ScPtNiCu [Pmmm] | PBEsol | Hill-averaged Poisson ratio: 0.316 | longitudinal sound speed in the polycrystalline material: 4.963 km/s | isotropic aggregate V$_S$: 2.573 km/s | Debye temperature from elastic constants: 358.5 K
KBiF₄ [I4₁/amd, no. 141] | SevenNet-l3i5 (machine-learned potential) (remark: without LO-TO splitting) | ω$_{max}$(Γ): 379 cm-1
Zr$_2$SiSb$_3$ [P$\bar{4}$m2] | SevenNet-l3i5 (machine-learned potential) | stiffness matrix element C44: 24.90 GPa | Hill-averaged Poisson ratio: 0.333 | longitudinal sound speed in the polycrystalline material: 4.373 km/s | isotropic aggregate V$_S$: 2.191 km/s | Debye temperature from elastic constants: 259.6 K
ordered Mn$_2$In$_{0.5}$Al$_{0.5}$ [Cmmm] | r²SCAN+rVV10 | atomic volume: 12 A^3/atom